First-principles data

ordered CsI₀.₅Br₀.₅ (space group P4/mmm) | PBE | lowest q = 0 optical phonon frequency ν_opt (minus sign if imaginary): 29.48 cm⁻¹ | orientationally averaged electronic relative permittivity εr,∞: 3.086 | direction-averaged n(0): 1.757 | extraordinary minus ordinary refractive index: -0.006
TaWO5 (space group Amm2) | PET-OMat-S (machine-learned potential) | lowest q = 0 optical phonon frequency ν_opt (minus sign if imaginary): 50.95 cm⁻¹
ordered Hf₀.₅Zr₀.₅N (space group R3m) | PET-MAD-S 1.6 (machine-learned potential) | lowest q = 0 optical phonon frequency ν_opt (minus sign if imaginary): 104.1 cm⁻¹
Cd₆S₅Se (space group Cm) | Stillinger-Weber (force field) | lowest q = 0 optical phonon frequency ν_opt (minus sign if imaginary): 82.45 cm⁻¹
InAlPAs (space group R3m), +2% biaxial strain in the (0001) plane | GFN1-xTB (tight binding) | lowest q = 0 optical phonon frequency ν_opt (minus sign if imaginary): 21.85 cm⁻¹
ordered Sn₀.₁₂₅Si₀.₃₇₅Ge₀.₅ (space group P4̄m2), uniaxial ε_[001] = +1.6%, ε⊥ = 0 | PET-MAD-S 1.6 (machine-learned potential) | lowest q = 0 optical phonon frequency ν_opt (minus sign if imaginary): 63.79 cm⁻¹
ordered Cd₀.₂Hg₀.₈Te (space group I4̄m2) | Stillinger-Weber (force field) | lowest q = 0 optical phonon frequency ν_opt (minus sign if imaginary): 30.51 cm⁻¹
ordered Si₀.₅Ge₀.₂₅Sn₀.₂₅ (space group P4̄m2), biaxially strained by +1% in the (110) plane, cell otherwise fixed | r2SCAN | lowest q = 0 optical phonon frequency ν_opt (minus sign if imaginary): 86.43 cm⁻¹
magnesium dibromide (MgBr₂), two-dimensional crystal | PET-OMat-S+D3(BJ) (machine-learned potential) | lowest q = 0 optical phonon frequency ν_opt (minus sign if imaginary): 89.74 cm⁻¹
ZnO (space group F-43m), +2% biaxial strain in the (111) plane | RPBE | lowest q = 0 optical phonon frequency ν_opt (minus sign if imaginary): 321.3 cm⁻¹
Mg₃SeTe₂ (space group Imm2) | PET-MAD-S 1.6 (machine-learned potential) | lowest q = 0 optical phonon frequency ν_opt (minus sign if imaginary): 52.30 cm⁻¹
Mg₂CdSnO₄ (space group Pm) | SevenNet-0+D3(BJ) (machine-learned potential) | lowest q = 0 optical phonon frequency ν_opt (minus sign if imaginary): 80.97 cm⁻¹
TaMo (space group Cmmm) | PET-MAD-S 1.6 (machine-learned potential) | lowest q = 0 optical phonon frequency ν_opt (minus sign if imaginary): 142.8 cm⁻¹
InB2AlP4 (space group Amm2) | PBEsol | lowest q = 0 optical phonon frequency ν_opt (minus sign if imaginary): 57.01 cm⁻¹
Li2SnN2 (space group P-3m1), +1.5% uniaxial strain along [0001], other dimensions held | PBEsol | lowest q = 0 optical phonon frequency ν_opt (minus sign if imaginary): 250.3 cm⁻¹ | orientationally averaged electronic relative permittivity εr,∞: 6.312 | direction-averaged n(0): 2.512 | extraordinary minus ordinary refractive index: -0.291
Cu₂MgSiO₄ (space group P3̄m1) | rigid-ion Morse (force field) | lowest q = 0 optical phonon frequency ν_opt (minus sign if imaginary): -178.9 cm⁻¹